DFT results

crystal, case, method, remark, ΔE_B(Si 2p) relative to the mean E_B inside the 4H-SiC without the defect [eV]
4H-SiC(11-20) surface covered with nitrided SiO2, "Si atom (bonded to 1 O at 1.61 Å, 2 N at 1.72 to 1.87 Å and 1 C at 1.86 Å; 2.0 Å from the defect's centre; 0.7 Å into the 4H-SiC from the interface) at interstitial H (charge +1; 1.9 Å into the 4H-SiC from the interface) in a stack", HSE06 ΔSCF, atoms' shifts narrowly missed their lab check; one small model of the interface; the frozen core made Si's shifts 12% too large in test molecules, 2.38